First-principles data

- ferroelectric orthorhombic HfO2, W_Hf, charge +1, spin 1/2, about C1 symmetry, nucleus: W with 7 O at 1.93 to 2.20 Å, part of the defect and with the most spin: DFT-HSE06 (remark: transition-metal guests' couplings missed their lab check; much of the isotropic part may be the PAW potential's error; the PAW potential made test molecules' isotropic parts too large; the electron may be partly the host's own; the orbital term is left out, and may be large; the isotropic part lacks core polarization; in a test radical the isotropic part was over 25% off the all-electron value) principal ¹⁸³W hyperfine coupling constant (smallest in magnitude) -114 MHz, intermediate-magnitude principal value of A(¹⁸³W) -172 MHz, tungsten-183 hyperfine interaction tensor eigenvalue of greatest magnitude -245 MHz